First-principles data

formula, symmetry, system, functional, result
Zn₆HgSe₃Te₄, #160, -, Stillinger-Weber (force field), compression modulus 66 GPa
ZnYGaSe₂STe, #1, in the unit cell of ZnInGaSe₂STe, GGA-PBEsol, calculated VBM–CBM gap 1.61 eV